Computed values

compound	space group	case	method	electron effective mass [m_0]
B3P2As	I-4m2, tetragonal	ε = +1% along [100], all other strain components zero	DFT-LDA	0.33
Mg6ZnO7	R-3m, rhombohedral	+2% uniaxial deformation along [11-20]	GGA-PBE	0.42
HfSn2SiO8	Pmmm, orthorhombic	-	GGA-PBE	0.28
ordered MoSe1.5Te0.5	P-3m1, trigonal	-	DFT-LDA	0.66
SrHfSe3	Pm-3m, cubic	-	LAK	0.25
GeSi7	R3m	+1% biaxial strain in the (0001) plane	DFT-LDA	0.27
SnSi3O8	P3m1	-	GGA-PBEsol	0.77
alpha-HFeO2	-	ε = +1.5% along [100], all other strain components zero	GGA-PBE	2.54